Simulation summary

- triclinic CsB$_3$S$_5$ (P1): PBEsol hole mass (harmonic mean over directions) 1.816 m_e
- orthorhombic Zn$_2$AsN$_3$ (Cmc2$_1$): r²SCAN hole mass (harmonic mean over directions) 0.931 m_e